When OsO2 (tetragonal, P42/mnm) is measured, the formation enthalpy is -294.6 kJ/mol (298 K).
Q: What does PBEsol give for trigonal OsO₂ (P3̄1m)?
A: The formation energy is -0.95 eV per atom.

Task: estimate the r²SCAN+rVV10 result for triclinic RbSbS₂ (P1̄).
Answer: formation energy -0.87 eV per atom

Task: estimate the HSE06 result for tetragonal CaLaAlO₄ (I4mm).
Answer: formation energy -3.29 eV per atom

Experimentally, FeO(OH) (goethite (α), Pnma) has a formation enthalpy of -559.3 kJ/mol (298 K).
Task: estimate the PBE result for tetragonal FeO(OH) (I4/m).
Answer: formation energy -1.12 eV per atom

Task: estimate the r²SCAN result for MgNiSi2 (C2221).
Answer: formation energy -0.27 eV per atom

Q: What does vdW-DF3-opt2 give for tolovkite (IrSbS)?
A: The formation energy is -0.51 eV per atom.

Task: estimate the r²SCAN result for hexagonal MgNiGa (P6₃/mmc) (nonmagnetic calculation).
Answer: formation energy -0.28 eV per atom

Q: What does r²SCAN give for monoclinic KAuBr₄ (P2₁/c)?
A: The formation energy is -0.86 eV per atom.

When Bi2O2(SeO3) (Aem2) is measured, the formation enthalpy is -959.49 kJ/mol (298.15 K, determinations scatter widely, none recommended, calorimetry).
Task: estimate the r²SCAN+rVV10 result for Bi2O2(SeO3) (Cmc21).
Answer: formation energy -1.20 eV per atom

Q: What does r²SCAN give for La2Al3GeH2 (P1)?
A: The formation energy is -0.58 eV per atom.

Task: estimate the r²SCAN result for NaCu2AuO4 (P42/mmc).
Answer: formation energy -0.81 eV per atom

Task: estimate the PBE result for monoclinic CoMnO₄H (P2/m).
Answer: formation energy -1.27 eV per atom

Task: estimate the r²SCAN result for orthorhombic La₂YGe₆ (Pmm2).
Answer: formation energy -0.67 eV per atom

Task: estimate the r²SCAN result for Cs2CaTa2O7 (Imm2).
Answer: formation energy -2.92 eV per atom

Task: estimate the r²SCAN result for orthorhombic LaCrOTe₂ (Pnma).
Answer: formation energy -1.86 eV per atom

Task: estimate the r²SCAN result for hexagonal ScZr₆In (P6̄m2).
Answer: formation energy -0.12 eV per atom

Task: estimate the r²SCAN result for rhombohedral CaTa₄C₅ (R3̄m).
Answer: formation energy -0.53 eV per atom

Q: What does r²SCAN give for tetragonal K₂LiAlF₆ (P4/mmm)?
A: The formation energy is -3.45 eV per atom.

Task: estimate the r²SCAN result for monoclinic Li₅CoO₄ (C2).
Answer: formation energy -1.80 eV per atom

Task: estimate the PBE result for cubic Li₂MgIr (F4̄3m).
Answer: formation energy -0.15 eV per atom

Task: estimate the r²SCAN result for orthorhombic RbMnFeSe₃ (C222₁).
Answer: formation energy -0.93 eV per atom

Q: What does PBE give for monoclinic CuMnF₄ (C2/m)?
A: The formation energy is -1.96 eV per atom.

Task: estimate the HSE06+D3 result for BiBO3 (R-3c).
Answer: formation energy -1.88 eV per atom

Task: estimate the r²SCAN result for triclinic CaVO₂(SO₃) (P1̄).
Answer: formation energy -2.28 eV per atom